Calculated properties

According to SCAN, a neutral interstitial fluorine atom in trigonal Mo2Se3Te (space group P3m1) (24-atom cell) has a net spin moment of the cell of 0.911 μB and a largest spin moment on one atom of 0.186 μB.
According to r2SCAN meta-GGA, substitutional tin on the gallium site in rhombohedral Sc2GaAlO6 (space group R3) (1 in 4) has a net spin moment of the cell of 1 μB and a largest spin moment on one atom of 0.156 μB.